DFT (r2SCAN) run on Ta₄N₅ in I4/m, chromium interstitial migration (remark: not checked against measurements; a lower path may be missing) finished: migration energy along [001] = 4.45 eV, upper bound on the 3D migration barrier = 4.99 eV, highest saddle-point energy along the Cr diffusion path relative to bulk Cr = 5.66 eV
hybrid DFT (HSE06) run on alpha-quartz SiO₂, sulfur substituting for oxygen paired with an oxygen self-interstitial, charge +1, spin 1/2, about C1 symmetry, nucleus: O with 2 Si at 1.61 to 1.62 Å, 3.2 Å from the atom with the most spin finished: l = 1 component of the spin population in the atom's PAW sphere = 0.009 electrons
r²SCAN+rVV10 with PBEsol's Born charges and ε∞ run on perovskite NaTaO3, (110) film at 0% biaxial strain, space group P-1, pseudocubic axes a ≤ b, single domain at 0 K and fixed strain (remark: this method missed its lab check; its force constants are noisier than usual; the soft mode is very sensitive to the pseudopotentials) finished: average total (electronic + ionic) dielectric constant = 180, out-of-plane ε(0) = 139, zero-frequency relative permittivity along a = 251, b-axis static dielectric constant = 158, static dielectric tensor component ε_cc = 130
HSE06//r²SCAN+rVV10 run on initially bare GaN(10-10), after replacing 2 N by 3 O at 3.0 places per nm², reaction 2 N(surface) + 3/2 O2(g) → 3 O(surface) + N2(g), cell area 0.99 nm² (remark: not checked against measurements) finished: avg. reaction energy, zero to current coverage = -8.37 eV